At the r2SCAN+rVV10 on r2SCAN geometries level, decohesion at a (111) layer of palladium atoms substituting for iridium in Ir (iridium) (space group Fm-3m) (3.91 Pd per nm² or 1 per 4 primitive cells of the plane, neutral cell, cut between atomic planes 2.22 Å apart) (remark: the same calculation in r2SCAN missed its lab check) shows a change in relaxed cleavage energy per palladium atom (energy of segregation from the crystal to the cleaved surface, negative means embrittlement) of -0.57 eV and a relaxed (W_sep − W_sep,pure)/W_sep,pure of -6.0 %.